Cd₂SrS₃ (Immm) by HSE06 => ρ_calc 5.000 g cm⁻³, mean NN distance 2.722 Å, lattice constant a 3.975 Å, unit-cell edge length b 5.774 Å, unit-cell edge length c 11.83 Å, ⟨dNN⟩ (Cd site, 6-fold coordination) 2.786 Å
W2MoGeC4 (P3m1), -0.5% biaxial strain in the (11-20) plane by PET-OMat-S (machine-learned potential) => strain energy per atom 0.610 meV per atom, mean in-plane stress σ∥ (positive = tensile) -1.487 GPa
3R-NbS₂ (R3m), +2.25% shear strain between [11-20] and [1-100] by PBEsol+DMFT => calculated electronic band gap 0.00 eV; vs observed: unstrained NbS2 (2H, P63/mmc): band gap 0 eV (a metal, no gap)
RbIF₂ (P6₃/mmc) by vdW-DF3-opt1 (remark: without LO-TO splitting) => highest Γ-point phonon frequency 465 cm⁻¹
CaPb4Se3S2 (Cm) by PBEsol (remark: doubtful) => mean electronic dielectric constant ε∞ 15.35, polarization-averaged long-wavelength refractive index 3.918
Zn₄AsPN₆ (Cm) by PET-OMAD-S (machine-learned potential) => B0 172 GPa
LiAgPb₂I₆ (R3), at 4 GPa by r2SCAN => lattice constant a 7.557 Å, unit-cell edge length c 20.21 Å, ρ_calc 6.434 g cm⁻³, mean NN distance 2.920 Å, min. I–1NN distance 2.836 Å, maximum distance from I to its first-shell neighbors 3.187 Å
Ba₂SrSc₄O₉ (R3̄m) by r2SCAN => mh* (harmonic average over directions) 1.248 m₀, highest Γ-point phonon frequency of the simulation cell 748.4 cm⁻¹
MgOCl (C2/m) by r2SCAN+D3(BJ) (remark: doubtful) => mh* (harmonic average over directions) 1.616 m₀
AgCs₂GaF₆ (P3̄m1) by r2SCAN (remark: without LO-TO splitting) => highest Γ-point phonon frequency 497 cm⁻¹
K₂CaCdSb₂ (P4̄m2), +1.2% uniaxial strain along [100] by r2SCAN+rVV10+SOC => calculated direct band gap 0.966 eV
IrAg₂Co₃ (P2/m) by PBEsol+SOC => total magnetic moment per atom 0.99 μB per atom
BaSr₃Ca₄Sb₄ (Amm2) by AM05 (remark: doubtful: it includes the strain energy of another functional's geometry) => ΔE_mix vs. I4/mmm SrCaSb and I4/mmm BaCaSb 4.219 meV per atom
Er3Sb2Te (P-3m1), on the lattice of Y3Sb2Te by PET-OMat-S (machine-learned potential) (remark: without LO-TO splitting) => highest Γ-point phonon frequency 145 cm⁻¹
B3 BeSe by HLE17 => calculated direct band gap 5.239 eV; vs observed: smallest direct gap 5.5 eV (zincblende, direct gap at zone centre)
Ga2AlSb3 (P31m) by PBEsol => V/N 28.7 Å^3/atom